Calculated properties

With HISS+SOC, we obtain for Ta₄Pt₄Si₃Ge (Pm) (remark: doubtful: it includes the strain energy of another functional's geometry) a mixing enthalpy with respect to Pnma TaPtSi and Pnma TaPtGe of -5.473 meV/atom.